DFT results

Within LDA, neutral nickel on the tantalum site (Ni_{Ta}) in TaNiGe (P6̄2m) (supercell size: 27 atoms, reference: pure elements) (remark: doubtful: it includes the strain energy of another functional's geometry) is found to have a formation energy of 0.55 eV.

Within r2SCAN, the (10-10) surface of Sc4RhCu2Ga (R-3m) (6.6 Å film) is found to have a work function of 3.47 eV.

the Rh₄Ni(101̄1) surface (R3̄m) (9.2-Å-thick slab) was studied in PBEsol, where its work function equals 4.93 eV.

the SrZn₂F₆(010) surface (C2/m) (4.0-Å-thick slab) was studied in PET-MAD-S 1.6 (machine-learned potential), where its surface energy equals 0.47 J/m2.

Within PBEsol+D3(BJ), the GaAlNAs(110) surface (Pmn2₁) (12.6-Å-thick slab) is found to have a calculated band gap of 0.25 eV.

Within LDA, a neutral palladium vacancy (V_{Pd}) (site 5 of 5) in HfPd₁₄Al (P4/mmm) (periodic cell with 32 atoms) is found to have a density of states within about 0.4 eV of the Fermi level of 0.965 states/eV per atom.

Within HSE06, the Ag₃Cu₂Al₃(112̄0) surface (P3m1) (4.3-Å-thick slab) (remark: doubtful) is found to have a work function of 4.37 eV.

A neutral Ga-on-Bi antisite in Ga2BiSbO8 (Cmmm) (48-atom cell, from the pure elements) was studied in PBEsol (remark: doubtful), where its formation energy equals 0.39 eV.

Within r2SCAN, the KLiBr₂(010) surface (Cmcm) (7.2-Å-thick slab) is found to have a surface energy of 0.25 J/m2.

Sb substituting for P (4-fold site) in BaYMn4P4 (P4/mmm) (1 in 16) was studied in HSE06 (remark: doubtful: it includes the strain energy of another functional's geometry), where its substitution energy equals 0.78 eV.

A substitutional zirconium impurity at the titanium site (Zr_{Ti}) (3-fold site) in Ti₂MoC₂Si (P6₃mc) (substituted fraction x = 1/16) was studied in HSE06, where its substitution energy equals 0.42 eV.

Within AM05, the Ba₂ZnIn(110) surface (Fm3̄m) (5.8-Å-thick slab) is found to have a work function of 1.10 eV.

the Mg₇Sn(100) surface (I4/mmm) (4.5-Å-thick slab) was studied in BEEF-vdW, where its work function equals 3.88 eV.

Within PET-OMat-S (machine-learned potential), the Ca₃CuIn₃Si₂(101̄0) surface (P6̄2m) (18.7-Å-thick slab) is found to have a surface energy of 0.80 J/m2.

PtZnAg₇ (Imm2) was studied in r2SCAN, where its density of states within about 0.4 eV of the Fermi level equals 0.244 states/eV per atom and its energy of mixing from PtZn8 and PtAg8 in the I4/mmm structure equals -6.142 meV/atom.

the PbCdSnTe₃(010) surface (Imm2) (9.4-Å-thick slab) was studied in HSE06, where its calculated smallest direct gap equals 0.520 eV.

Cu2NiAlTe4 (I-42m) was studied in PET-OMat-S (machine-learned potential), where its elastic constant C44 equals 10.53 GPa, its highest zone-centre vibration of the computed cell equals 278.6 cm⁻¹, its energy of mixing from Cu3AlTe4 and Ni3AlTe4 in the I-42m structure equals 4.543 meV/atom, its Poisson's ratio (Hill average) equals 0.431, its longitudinal speed of sound in a polycrystal equals 3.362 km/s and its transverse speed of sound in a polycrystal equals 1.169 km/s.

the Zr₄N₃(100) surface (I4/mmm) (11.4-Å-thick slab) was studied in r2SCAN, where its surface energy equals 1.59 J/m2.

D1a TiCu₄ was studied in PET-OMAD-S (machine-learned potential) (remark: without LO-TO splitting), where its highest zone-center phonon equals 260 cm-1.

A substitutional tin impurity at the antimony site (Sn_{Sb}) in RaCa₂Sb₂ (P3̄m1) (substituted fraction x = 1/12) was studied in PBEsol+SOC (remark: doubtful: the moment doesn't fit the electron count, so bands are partly filled on this k-mesh), where its net spin moment of the cell equals 0.650 μB, its largest spin moment on one atom equals 0.128 μB and its largest orbital moment on one atom, in size equals 0.037 μB.

Within vdW-DF2, the Ba₈AuIn₂(001) surface (C2/m) (22.7-Å-thick slab) (remark: doubtful: it includes the strain energy of another functional's geometry) is found to have a surface energy of 0.69 J/m2.

Within MACE-MPA-0 (machine-learned potential), BaNbRhAs₂ (I4̄m2) is found to have a shear modulus (Hill average) of 26.77 GPa, a Young's modulus (Hill average) of 72.27 GPa, an elastic constant C11 of 118.3 GPa, an elastic constant C12 of 54.28 GPa, an elastic constant C13 of 65.97 GPa and an elastic constant C33 of 112.6 GPa.

A substitutional antimony impurity at the tellurium site (Sb_{Te}) in HgZnTe₂ (I4̄2d) (substituted fraction x = 1/16) was studied in r2SCAN, where its lattice constant a equals 6.321 Å, its lattice constant c equals 12.68 Å, its mean distance from the doped site to its 4 nearest neighbours equals 2.664 Å and its change in volume per atom equals -0.297 %.

Within MS-B86bl, the Au₂Al(001) surface (Pnma) (4.4-Å-thick slab) is found to have a work function of 4.68 eV.

Al₃N₂P (I4̄m2) was studied in r2SCAN, where its lattice constant a equals 3.375 Å and its lattice constant c equals 13.88 Å.

Within LDA, FeIr₄ (C2/m) is found to have a density of states within about 0.4 eV of the Fermi level of 1.008 states/eV per atom and a largest spin moment on one atom of 2.393 μB.

A substitutional tellurium impurity at the ruthenium site (Te_{Ru}) in B20 RuSi (substituted fraction x = 1/16) was studied in r2SCAN (remark: doubtful), where its net spin moment of the cell equals 1.997 μB and its largest spin moment on one atom equals 0.288 μB.

the BeZn₃Se₄(100) surface (I4̄2m) (13.8-Å-thick slab) was studied in WC, where its ionization potential equals 5.89 eV.

Within r2SCAN, Cs₁₆SeCl₁₁Br₄ (C2/m) is found to have a calculated widest gap near the Fermi level of 3.055 eV and a calculated gap between filled and empty levels of 0.789 eV.

RbK₂OsO₄ (I4̄m2) was studied in WC, where its calculated band gap equals 0.00 eV.

Within r2SCAN, a neutral phosphorus vacancy (V_{P}) (site 2 of 6) in In₇P₆Sb (R3m) (periodic cell with 42 atoms) is found to have a mean outward shift of the defect site's first shell of neighbours of -0.275 Å and a largest shift of a host atom of 0.452 Å.

A neutral single vacancy (V_{Si}) (site 2 of 3) in Si (C2/m) (supercell size: 54 atoms, reference: pure elements) was studied in MACE-MPA-0 (machine-learned potential), where its formation energy equals 2.47 eV.